Simulation summary

| Compound | Space group | Functional | Cell volume per atom [Å³/atom] |
|---|---|---|---|
| AgAuI2 | I4/mcm | DFT (r2SCAN) | 28.2 |